LAK run on antiperovskite GaCr3N finished: cell volume per atom = 11.4 Å^3/atom
DFT (PBE) run on rhombohedral GaBAs2 (No. 160) finished: crystallographic density D_x = 5.084 g/cc, ⟨d_NN⟩ = 2.199 Å, cell parameter a = 3.737 Å, length of lattice vector c = 18.66 Å, mean distance between the boron site and the 4 closest atoms = 2.210 Å
DFT-LDA run on HfVS4, sheet finished: net magnetization = 0.16 μB/atom
DFT (PBEsol) run on orthorhombic ordered Hf0.25Zr0.75S2 (No. 38) finished: cell volume per atom = 19.9 Å^3/atom
DFT (PBEsol) run on tetragonal SnTi2Sr3O9 (No. 123), -2.4% uniaxial deformation along [001] finished: cell parameter a = 3.982 Å, length of lattice vector c = 11.55 Å, crystallographic density D_x = 5.632 g/cc, ⟨d_NN⟩ = 2.103 Å, shortest O–X distance (X in the first shell) = 1.877 Å, longest center-to-vertex distance in the O coordination polyhedron = 2.012 Å
DFT (PBE) run on β-silicon nitride, +2.4% [1-100] uniaxial strain, lateral dimensions fixed finished: calculated band gap = 4.41 eV; vs observed: unstrained Si3N4 (amorphous): band gap = 5.0 eV (approximate value)
DFT (PBE) run on orthorhombic Ti3HfSi2Ge2 (No. 47) finished: E_form = -0.45 eV per atom
DFT (PBE) run on SnNbS2Se2, sheet (remark: doubtful) finished: WF = 5.35 eV